Calculated properties

We ran r2SCAN meta-GGA on Ti2W (I4/mmm, no. 139) (biaxially strained by -3% in the (001) plane) and found that its density of states within about 0.2 eV of the Fermi energy is 1.515 states/eV per atom, its mean Fermi velocity ⟨v_F⟩ is 2.988 10⁵ m/s, its strain-induced change in total energy is 21.74 meV per atom and its ⟨σ_∥⟩ (tension positive) is -7.400 GPa.
We ran r2SCAN+rVV10 on Mo3CuAl2 (P2/m, no. 10) and found that its density of states within about 0.2 eV of the Fermi energy is 0.485 states/eV per atom.
When PtRhB2 (I-4m2) is calculated with r2SCAN+D3(BJ)+SOC, the density of states within about 0.2 eV of the Fermi energy is 0.456 states/eV per atom and the mean Fermi velocity ⟨v_F⟩ is 4.888 10⁵ m/s.
When Nb4CN3 (Cmm2) is calculated with r2SCAN meta-GGA, the density of states within about 0.2 eV of the Fermi energy is 0.397 states/eV per atom.
When Co2HfSi2 (I4/mmm, no. 139) (ε_biax = +1.5% in the (100) plane, all other strains zero) is calculated with HSE06 hybrid DFT, the density of states within about 0.2 eV of the Fermi energy is 0.293 states/eV per atom, the strain-induced change in total energy is 8.606 meV per atom and the ⟨σ_∥⟩ (tension positive) is 6.922 GPa.
When GaP (P6_3/mmc, no. 194) (at 2 gigapascals) is calculated with DFT (PBEsol), the density of states within about 0.2 eV of the Fermi energy is 0.356 states/eV per atom and the mean Fermi velocity ⟨v_F⟩ is 7.747 10⁵ m/s.
We ran r2SCAN+SOC on Mo3W2Al (P4/mmm) and found that its density of states within about 0.2 eV of the Fermi energy is 0.911 states/eV per atom.
When La2Zn3 (P-3m1) is calculated with LDA (VWN), the density of states within about 0.2 eV of the Fermi energy is 0.798 states/eV per atom.
When CaAg4P2 (Cmmm, no. 65) (ε_biax = +1.6% in the (001) plane, all other strains zero) is calculated with r2SCAN+D3(BJ)-ATM, the density of states within about 0.2 eV of the Fermi energy is 0.249 states/eV per atom, the strain-induced change in total energy is 5.717 meV per atom and the ⟨σ_∥⟩ (tension positive) is 3.047 GPa.
We ran DFT (PBEsol) on WFeCoSi (F-43m) and found that its density of states within about 0.2 eV of the Fermi energy is 1.019 states/eV per atom, its mean Fermi velocity ⟨v_F⟩ is 2.336 10⁵ m/s, its spin polarization P close to the Fermi level is -24.98 %, its polycrystalline shear modulus in the Voigt-Reuss-Hill approximation is 62.69 GPa, its modulus of elasticity (Hill average) is 174.6 GPa and its second-order elastic constant C11 is 304.8 GPa.
When V3IrGeSi3 (R3) is calculated with r2SCAN+rVV10, the density of states within about 0.2 eV of the Fermi energy is 0.620 states/eV per atom.
When Ba2Sn (I4/mmm, no. 139) is calculated with DFT (PBEsol), the density of states within about 0.2 eV of the Fermi energy is 1.015 states/eV per atom, the mean Fermi velocity ⟨v_F⟩ is 3.874 10⁵ m/s, the unscreened plasma energy averaged over polarisation directions is 3.411 eV, the intraband plasma frequency ω_p (E ∥ ab) is 3.852 eV, the ρ × λ (directional average) is 20.77 10⁻¹⁶ Ω m² and the in-plane ρλ product is 16.26 10⁻¹⁶ Ω m².
We ran r2SCAN meta-GGA on ordered Sr2Sb0.5As0.5 (P4/mmm, no. 123) and found that its density of states within about 0.2 eV of the Fermi energy is 0.469 states/eV per atom, its unscreened plasma energy averaged over polarisation directions is 2.996 eV, its intraband plasma frequency ω_p (E ∥ ab) is 2.958 eV, its Drude plasma energy ħω_p along the c axis is 3.071 eV, its ρ × λ (directional average) is 29.58 10⁻¹⁶ Ω m² and its in-plane ρλ product is 30.04 10⁻¹⁶ Ω m².
We ran HSEsol+SOC on V3Mo2Rh (P4/mmm, no. 123) (in the Ta3Mo2Rh lattice) and found that its density of states within about 0.2 eV of the Fermi energy is 0.514 states/eV per atom.
We ran r2SCAN+SOC on ScZnGa5 (P4/mmm) (on the lattice of YZnGa5) and found that its density of states within about 0.2 eV of the Fermi energy is 0.333 states/eV per atom.
We ran LDA (VWN)+SOC on Ti2RuCu (P4/mmm, no. 123) and found that its density of states within about 0.2 eV of the Fermi energy is 0.959 states/eV per atom and its mean Fermi velocity ⟨v_F⟩ is 3.002 10⁵ m/s.
We ran DFT (PBEsol) on PtAl3 (R-3m) and found that its density of states within about 0.2 eV of the Fermi energy is 0.292 states/eV per atom and its mean Fermi velocity ⟨v_F⟩ is 7.071 10⁵ m/s.
When V2Sn (I4/mmm, no. 139) (at 3 gigapascals) is calculated with r2SCAN+SOC, the density of states within about 0.2 eV of the Fermi energy is 0.630 states/eV per atom and the mean Fermi velocity ⟨v_F⟩ is 3.358 10⁵ m/s.
We ran DFT (PBEsol) on A15 Nb3In (at 12 gigapascals) and found that its density of states within about 0.2 eV of the Fermi energy is 1.429 states/eV per atom.
We ran r2SCAN+SOC on TiNb3C2N2 (P4/mmm, no. 123) and found that its density of states within about 0.2 eV of the Fermi energy is 0.372 states/eV per atom.
We ran r2SCAN+rVV10 on TiPTe (Immm, no. 71) (in the TiPSe lattice) and found that its density of states within about 0.2 eV of the Fermi energy is 0.098 states/eV per atom.
When ordered Sc2GeBr1.5Cl0.5 (Cm, no. 8) is calculated with DFT-LDA, the density of states within about 0.2 eV of the Fermi energy is 0.200 states/eV per atom.
We ran DFT (PBEsol) on Au2SnSb (R3m, no. 160) and found that its density of states within about 0.2 eV of the Fermi energy is 0.447 states/eV per atom, its mean Fermi velocity ⟨v_F⟩ is 9.695 10⁵ m/s, its polycrystalline shear modulus in the Voigt-Reuss-Hill approximation is 14.21 GPa, its modulus of elasticity (Hill average) is 40.46 GPa, its second-order elastic constant C11 is 99.03 GPa and its second-order elastic constant C12 is 80.00 GPa.
When AuF2 (Cmce, no. 64) (-1% uniaxial deformation along [001]) is calculated with HSE06+D3(BJ), the density of states within about 0.2 eV of the Fermi energy is 0.280 states/eV per atom, the strain-induced change in total energy is 0.100 meV per atom and the applied uniaxial stress (σ > 0 for tension) is -0.180 GPa.
When MgRuIrSn (F-43m, no. 216) is calculated with r2SCAN meta-GGA, the density of states within about 0.2 eV of the Fermi energy is 0.309 states/eV per atom, the mean Fermi velocity ⟨v_F⟩ is 8.147 10⁵ m/s, the unscreened plasma energy averaged over polarisation directions is 5.991 eV and the ρ × λ (directional average) is 11.98 10⁻¹⁶ Ω m².
We ran HSE06 hybrid DFT on InCu2Bi (Pmmn, no. 59) and found that its density of states within about 0.2 eV of the Fermi energy is 0.282 states/eV per atom.
We ran HSE03+SOC on MgSc2Ir (P4/mmm, no. 123) and found that its density of states within about 0.2 eV of the Fermi energy is 0.427 states/eV per atom.
We ran r2SCAN meta-GGA on Mg3Sc4Al (P4/mmm, no. 123) and found that its density of states within about 0.2 eV of the Fermi energy is 0.869 states/eV per atom.
We ran rVV10 on BiIn2SbTe6 (Pm) (-3% biaxial strain in the (001) plane) and found that its density of states within about 0.2 eV of the Fermi energy is 0.144 states/eV per atom, its strain-induced change in total energy is 11.73 meV per atom and its ⟨σ_∥⟩ (tension positive) is -1.920 GPa.
We ran v2-sregTM on CaMnSn (P4/nmm, no. 129) (remark: not the ground state) and found that its density of states within about 0.2 eV of the Fermi energy is 0.771 states/eV per atom, its spin polarization P close to the Fermi level is -43.20 % and its largest on-site spin moment is 3.882 μ_B.
When MgPt2In (I4/mmm, no. 139) is calculated with SCAN+rVV10, the density of states within about 0.2 eV of the Fermi energy is 0.196 states/eV per atom and the mean Fermi velocity ⟨v_F⟩ is 11.97 10⁵ m/s.
When Hf3MoN4 (Pmm2, no. 25) is calculated with r2SCAN+rVV10, the density of states within about 0.2 eV of the Fermi energy is 0.362 states/eV per atom.